First-principles data

Zr2Nb2FeCo in P4212, #90; PBEsol+SOC; density of states within about 0.4 eV of the Fermi level 1.225 states/eV per atom